At the rev-vdW-DF2 level, BH* → B* + H* on Cl-precovered Mo(110) (8.9 Cl/nm²) (supercell area of 1.12 nm²) (remark: the barrier may be too high, as the path starts above the reactants' lowest state; the layer rearranges into a higher form than its reference, and a lower one may exist) shows a B–H distance in the transition state, breaking bond of 1.75 Å, a magnitude of the TS imaginary frequency with the slab atoms held fixed of 755 cm⁻¹, a net QTAIM charge on the adsorbate in the transition state of -0.94 e and a zero-point energy contribution to the forward activation barrier of -0.05 eV.
At the rev-vdW-DF2 level, the reaction BH* → B* + H* on Ir(211) (remark: the saddle is mainly another motion than the bond's breaking) shows a B–H distance in the transition state, breaking bond of 1.26 Å, a magnitude of the TS imaginary frequency with the slab atoms held fixed of 531 cm⁻¹, a net QTAIM charge on the adsorbate in the transition state of 0.16 e and a zero-point energy contribution to the forward activation barrier of -0.05 eV.
According to rev-vdW-DF2, the dissociation of adsorbed BHF into adsorbed BF and H on Pt(111) (remark: the saddle is mainly another motion than the bond's breaking) has a B–H distance in the transition state, breaking bond of 1.21 Å, a magnitude of the TS imaginary frequency with the slab atoms held fixed of 67 cm⁻¹, a net QTAIM charge on the adsorbate in the transition state of 0.29 e and a zero-point energy contribution to the forward activation barrier of -0.02 eV.
At the rev-vdW-DF2 level, the dissociation of adsorbed BHCl into adsorbed BCl and H on Rh(211) shows a B–H distance in the transition state, breaking bond of 1.74 Å, a magnitude of the TS imaginary frequency with the slab atoms held fixed of 322 cm⁻¹ and a net QTAIM charge on the adsorbate in the transition state of 0.04 e.
According to rev-vdW-DF2, the surface reaction BH3* + Cl* ⟶ BH2* + HCl* on the Cu(111) slab has a B–H distance in the transition state, breaking bond of 1.93 Å, a forming H-Cl bond distance at the TS of 1.48 Å, a magnitude of the TS imaginary frequency with the slab atoms held fixed of 537 cm⁻¹, a net QTAIM charge on the adsorbate in the transition state of -0.42 e and a zero-point energy contribution to the forward activation barrier of -0.14 eV.
At the rev-vdW-DF2 level, the dissociation of adsorbed BH3 into adsorbed BH2 and H on Co(0001) shows a B–H distance in the transition state, breaking bond of 1.72 Å, a magnitude of the TS imaginary frequency with the slab atoms held fixed of 637 cm⁻¹, a net QTAIM charge on the adsorbate in the transition state of -0.36 e and a zero-point energy contribution to the forward activation barrier of -0.09 eV.
At the rev-vdW-DF2 level, the reaction BH3* → BH2* + H* on Ru(0001) shows a B–H distance in the transition state, breaking bond of 2.18 Å, a magnitude of the TS imaginary frequency with the slab atoms held fixed of 324 cm⁻¹, a net QTAIM charge on the adsorbate in the transition state of -0.25 e and a zero-point energy contribution to the forward activation barrier of -0.10 eV.
According to rev-vdW-DF2, BHOC(CH3)(CHC(CH3)(O))(a) → BOC(CH3)(CHC(CH3)(O))(a) + H(a) on nickel(111) has a B–H distance in the transition state, breaking bond of 2.02 Å, a magnitude of the TS imaginary frequency with the slab atoms held fixed of 556 cm⁻¹, a net QTAIM charge on the adsorbate in the transition state of -0.48 e and a zero-point energy contribution to the forward activation barrier of -0.09 eV.